We ran WC on Hf2Au (I4/mmm) (+4.5% biaxial strain in the (001) plane) and found that its N(E) within ~0.2 eV of EF is 0.620 states/eV per atom, its Fermi velocity averaged over the Fermi surface is 3.508 10⁵ m/s, its total energy per atom referenced to zero strain is 35.08 meV/atom and its mean in-plane stress (negative in compression) is 5.588 GPa.

We ran DFT-LDA on WReS2Se2 (P-6m2) and found that its N(E) within ~0.2 eV of EF is 0.369 states/eV per atom.